First-principles data

With DFT (r2SCAN), we obtain for Pb2HgO2Cl2 in C2/m a density of 7.644 g cm⁻³, an avg. NN distance rNN of 2.427 angstrom, a unit-cell parameter a of 11.90 angstrom, a b lattice parameter of 3.928 angstrom, a cell length c of 7.977 angstrom and a ∠(a, c) of the conventional cell of 123.2 °. Calculations on WSe2 in P2_1/m with TASK (remark: doubtful) yield an electronic density of states near the Fermi level (within about 0.2 eV) of 0.117 states/eV per atom. Calculations on Ag5Pd5Sn2 in Pmmm (Pmmm order with 67% unlike pairs) with DFT (r2SCAN) yield a computed band gap Eg of 0.00 eV. Calculations on MgZn3STe3 in R3m with DFT (r2SCAN) yield a computed Eg^dir of 1.097 eV. With hybrid DFT (HSE06), we obtain for Tl4MnPbF12 in R-3m (at 6 GPa) a computed band gap Eg of 2.56 eV. Calculations on MgPdO3 in P63/mmc with r²SCANh yield a computed Eg^dir of 2.788 eV. Calculations on Zn5Sc3 in Cmmm with DFT (r2SCAN) yield an electronic density of states near the Fermi level (within about 0.2 eV) of 0.439 states/eV per atom, a G_Hill of 42.91 GPa, a Young's modulus (Voigt–Reuss–Hill average) of 109.7 GPa, a Poisson's ratio from the Hill-averaged bulk and shear moduli of 0.278, a polycrystalline longitudinal elastic wave velocity vl of 5.027 km/s and a transverse elastic wave velocity in the polycrystal of 2.788 km/s. Calculations on HgB2GeO6 in R-3 with rSCAN yield a harmonic mean of the directional hole effective masses of 1.711 m_e. With mBJ, we obtain for Mg7S5Se2 in R-3m (-1.6% biaxial strain in the (0001) plane) a harmonic mean of the directional hole effective masses of 0.587 m_e. Calculations on CdSnP2 chalcopyrite (+1% biaxial strain in the (100) plane) with PET-OMat-S (machine-learned potential) yield an E(ε) − E(0) of 1.344 meV per atom and a mean in-plane stress (negative in compression) of 0.788 GPa. With DFT (r2SCAN), we obtain for Ag3LaGa2O6 in C2/m (+2% uniaxial strain along [100]) a computed band gap Eg of 1.38 eV. Calculations on 1T-ZrS2 in P-3m1 with DFT (LDA) yield a c33 of 55.08 GPa, a c44 of 14.83 GPa and a Poisson's ratio from the Hill-averaged bulk and shear moduli of 0.218. Calculations on HfNb2MoAs4 in Pmm2 with PET-OMAD-S (machine-learned potential) yield a formation energy per atom of -0.70 eV per atom. Calculations on ZnS in P63mc with DFT (r2SCAN) yield a unit-cell parameter a of 3.810 angstrom, a cell length c of 43.55 angstrom, a density of 4.138 g cm⁻³, an avg. NN distance rNN of 2.333 angstrom, a minimum first-shell coordination distance d_min of Zn of 2.332 angstrom and a distance from zinc to the furthest atom in its first coordination sphere of 2.338 angstrom. Measurements on ZnS (wurtzite, P63mc) find a density of 4 g/cm³ (293 to 298 K). With DFT-PBEsol, we obtain for Nb8Al in I4/mmm a wavenumber of the lowest-lying optical phonon at the Brillouin zone centre (negative if imaginary) of 93.20 cm-1. Calculations on Pb2Mg6Se4Te3S in Fmm2 (-1% biaxial strain in the (001) plane) with hybrid DFT (HSE06) yield a unit-cell parameter a of 8.666 angstrom, a b lattice parameter of 8.790 angstrom, a cell length c of 26.12 angstrom, a density of 4.310 g cm⁻³, an avg. NN distance rNN of 2.641 angstrom and a minimum first-shell coordination distance d_min of Te of 2.757 angstrom.